Simulation summary

Q: What does HSE06 ΔSCF on r²SCAN+rVV10 geometries give for a Zn atom (in CH3O3Zn; bonded to 2 O, and to 2 O of the surface) of the adsorbed product of the step O-ZnMe* + O3 → O-Zn(OOOMe)* (earlier: ZnMe2 binds at O-H and loses Me as CH4) on hydroxylated α-cristobalite SiO2(101) (single silanols, 4.9 OH/nm²) (areal coverage of 0.61 per square nanometer) (remark: its lab check passed, but had no case like this; its calibration, in a metal, may not carry over; the product may have lower forms)?
A: The core-level Zn 2p3/2 binding energy (from the vacuum level of the adsorbate-free surface, calibrated to one measured line) is 1028.37 eV.

Q: What does HSE06 ΔSCF on r²SCAN+rVV10 geometries give for a Zn atom (in HOZn; bonded to O, and to 2 O of the surface) of the adsorbed product of the step O-ZnEt* + H2O → O-Zn(OH)* + C2H6 (earlier: ZnEt2 binds at O-H and loses Et as C2H6) on hydroxylated rutile SnO2(110) with terminal OH groups at 4.7 per nm² and bridging OH groups at 4.7 per nm² (areal coverage of 0.78 per square nanometer) (remark: its lab check passed, but had no case like this; its calibration, in a metal, may not carry over; the product may have lower forms)?
A: The core-level Zn 2p3/2 binding energy (from the vacuum level of the adsorbate-free surface, calibrated to one measured line) is 1027.62 eV.

Task: estimate the PBEsol ΔSCF on r²SCAN+rVV10 geometries result for a surface Zn atom (bonded to 4 O; 1.2 Å below the adsorbate-free surface's top heavy atom; one of 3 alike) beside reacted SiHCl3 (split into Cl2HSi (on O) and Cl (on Zn)) on hydroxylated w-ZnO(0001) with a bridging OH coverage of 5.6 nm⁻² (areal coverage of 0.92 per square nanometer) (remark: its lab check passed, but had no case like this; the slab has an unscreened polarization field; the slab's own field lowers the top's lines by roughly 0.2 eV against the substrate's; its calibration, in a metal, may not carry over; other products may be lower).
Answer: core-level Zn 2p3/2 binding energy (from the vacuum level of the adsorbate-free surface, calibrated to one measured line) 1024.54 eV

Q: What does HSE06 ΔSCF on r²SCAN+rVV10 geometries give for a Zn atom (bonded to 2 O of the surface) of the adsorbed product of the step O-H* + O-ZnEt* → (O)2Zn* + C2H6 (earlier: ZnEt2 binds at O-H and loses Et as C2H6) on hydroxylated (-111) face of monoclinic-phase HfO2 bearing 2.3 terminal and 2.3 bridging OH groups per square nanometer (areal coverage of 0.76 per square nanometer) (remark: its lab check passed, but had no case like this; its calibration, in a metal, may not carry over; the product may have lower forms)?
A: The core-level Zn 2p3/2 binding energy (from the vacuum level of the adsorbate-free surface, calibrated to one measured line) is 1028.10 eV.

Q: What does r²SCAN ΔSCF on r²SCAN+rVV10 geometries give for a Zn atom (bonded to 2 C, and to 2 O of the surface) of intact adsorbed ZnEt2 on bare m-ZrO2(-111) surface (areal coverage of 0.75 per square nanometer) (remark: its lab check passed, but had no case like this; its calibration, in a metal, may not carry over)?
A: The core-level Zn 2p3/2 binding energy (from the vacuum level of the adsorbate-free surface, calibrated to one measured line) is 1026.22 eV.

Q: What does RPBE ΔSCF on r²SCAN+rVV10 geometries give for a Zn atom (bonded to 3 Co of the surface) of the adsorbed product of the step ZnEt* → Zn* + Et* (earlier: ZnEt2 dissociates at its bond to Et) on pristine cobalt (0001) substrate (areal coverage of 1.19 per square nanometer) (remark: its lab check passed, but had no case like this; its calibration, in a metal, may not carry over; the product may have lower forms)?
A: The core-level Zn 2p3/2 binding energy (from the Fermi level, calibrated to one measured line) is 1021.29 eV.

Q: What does r²SCAN ΔSCF on r²SCAN+rVV10 geometries give for a Zn atom (in C2H5Zn; bonded to C, and to 3 W of the surface) of the adsorbed product of the step ZnEt2 → ZnEt* + Et* on W(110), with half a layer of O in threefold hollows (2×1) (coverage 0.88 per nm²) (remark: its lab check passed, but had no case like this; its calibration, in a metal, may not carry over; the product may have lower forms)?
A: The core-level Zn 2p3/2 binding energy (from the Fermi level, calibrated to one measured line) is 1021.37 eV.

Task: estimate the r²SCAN ΔSCF on r²SCAN+rVV10 geometries result for a surface Zn atom (bonded to 4 O; 2.6 Å below the adsorbate-free surface's top heavy atom) beside the adsorbed product of the step O-H* + O-AlCl2* → (O)2AlCl* + HCl (earlier: AlCl3 monomer binds at O-H and loses Cl as HCl) on amorphous InGaZnO4 surface at a coverage of 6.9 OH per nm² (areal coverage of 0.86 per square nanometer) (remark: its lab check passed, but had no case like this; one small patch, and a learned potential made the glass; the surface is metastable, as it has a lower form; its calibration, in a metal, may not carry over; the product may have lower forms).
Answer: core-level Zn 2p3/2 binding energy (from the vacuum level of the adsorbate-free surface, calibrated to one measured line) 1025.83 eV